| crystal | symmetry | case | functional | remark | result |
|---|---|---|---|---|---|
| La2RuFeSi4 | Amm2 | - | OFR2 | - | density of electronic states g(E) within roughly 0.4 eV on either side of the Fermi level 0.565 states/eV per atom |
| TiV3In2C2 | P3m1, trigonal | - | BEEF-vdW | - | density of electronic states g(E) within roughly 0.4 eV on either side of the Fermi level 0.644 states/eV per atom |
| Pd6InSb | P4/mmm, tetragonal | neutral In antisite on the Sb site, 32-site supercell | r2SCAN+SOC | - | density of electronic states g(E) within roughly 0.4 eV on either side of the Fermi level 0.546 states/eV per atom |
| Sc2CoAl3 | P6_3/mmc, hexagonal | neutral missing Sc atom, 36-site supercell | HSE12s | - | density of electronic states g(E) within roughly 0.4 eV on either side of the Fermi level 0.383 states/eV per atom |
| YRuGa5 | P4/mmm, tetragonal | Ag atom occupying a Ru lattice site, 1/4 substitution | r2SCAN-L | - | density of electronic states g(E) within roughly 0.4 eV on either side of the Fermi level 0.331 states/eV per atom |
| HfIrRhSn | I-4m2 | Fe substituting for Ir, 20% Fe | optB88-vdW | doubtful: the average over energy may be far from the value at the Fermi level itself, and can even change the other way | density of electronic states g(E) within roughly 0.4 eV on either side of the Fermi level 0.400 states/eV per atom |
| Hf3ZrC3N | Cm, monoclinic | neutral missing C atom (site 3 of 6), 48-site supercell | MS0 | - | density of electronic states g(E) within roughly 0.4 eV on either side of the Fermi level 0.177 states/eV per atom |
| Sr2ZnReO6 | I4/m, tetragonal | - | WC | - | density of electronic states g(E) within roughly 0.4 eV on either side of the Fermi level 0.401 states/eV per atom; spin polarization near the Fermi level 54.07 %; largest local magnetic moment (spin contribution) 0.659 Bohr magnetons |
| Ni6GeTe2 | I4mm, tetragonal | - | EV93 | - | density of electronic states g(E) within roughly 0.4 eV on either side of the Fermi level 0.692 states/eV per atom |
| ZrNiCuAl | P-3m1 | - | PBEsol | - | density of electronic states g(E) within roughly 0.4 eV on either side of the Fermi level 0.542 states/eV per atom |
| HfIrGe | Pnma, orthorhombic | - | HSE06 | - | density of electronic states g(E) within roughly 0.4 eV on either side of the Fermi level 0.432 states/eV per atom |
| HfTa3C2 | P-3m1, trigonal | Na atom occupying a Hf lattice site, doped with 25% sodium | LDA | - | density of electronic states g(E) within roughly 0.4 eV on either side of the Fermi level 0.568 states/eV per atom |
| RbO8 | C2/m, monoclinic | neutral missing Rb atom, 36-site supercell | HISS | - | density of electronic states g(E) within roughly 0.4 eV on either side of the Fermi level 0.188 states/eV per atom |
| Au5InGe | P4/mmm, tetragonal | Sn atom occupying an In lattice site, 1/4 substitution | SG4 | - | density of electronic states g(E) within roughly 0.4 eV on either side of the Fermi level 0.330 states/eV per atom |
| NbRu5NiAl5 | I-4m2, tetragonal | neutral N interstitial, 24-site supercell | vdW-DF-cx | - | density of electronic states g(E) within roughly 0.4 eV on either side of the Fermi level 0.276 states/eV per atom |
| HfZr5Ru4 | P4/mmm | - | LDA (VWN) | - | density of electronic states g(E) within roughly 0.4 eV on either side of the Fermi level 0.633 states/eV per atom |
| B2 RuAl | - | Sn atom occupying a Ru lattice site, 1/16 substitution | mBEEF | - | density of electronic states g(E) within roughly 0.4 eV on either side of the Fermi level 0.574 states/eV per atom |
| Ca2Pd3Sn2 | R3m, rhombohedral | Na atom occupying a Ca lattice site (11-fold site), doped with 12.5% sodium | MS0 | - | density of electronic states g(E) within roughly 0.4 eV on either side of the Fermi level 0.473 states/eV per atom |
| TiMoSi2C4 | P3m1, trigonal | neutral missing Si atom (site 2 of 2), 32-site supercell | vdW-DF3-opt1 | - | density of electronic states g(E) within roughly 0.4 eV on either side of the Fermi level 0.261 states/eV per atom |
| Sc2TeSe | P6_3/mmc, hexagonal | Cl atom occupying a Te lattice site, 1/8 substitution | LDA | - | density of electronic states g(E) within roughly 0.4 eV on either side of the Fermi level 0.532 states/eV per atom |
| Rh3Ag4 | I4/mmm, tetragonal | - | PBEsol | - | density of electronic states g(E) within roughly 0.4 eV on either side of the Fermi level 0.932 states/eV per atom; spin polarization near the Fermi level -6.42 %; largest local magnetic moment (spin contribution) 0.375 Bohr magnetons |
| Ag2In3Bi | Fmm2, orthorhombic | neutral missing Bi atom, 36-site supercell | HSE06 | - | density of electronic states g(E) within roughly 0.4 eV on either side of the Fermi level 0.355 states/eV per atom |
| ZrNi2Si2 | I4/mmm | Ir substituting for Si, 1 in 10 | HISS | - | density of electronic states g(E) within roughly 0.4 eV on either side of the Fermi level 0.372 states/eV per atom |
| Zr6N2O | Pnnm, orthorhombic | neutral missing N atom, 36-site supercell | r2SCAN | - | density of electronic states g(E) within roughly 0.4 eV on either side of the Fermi level 0.636 states/eV per atom |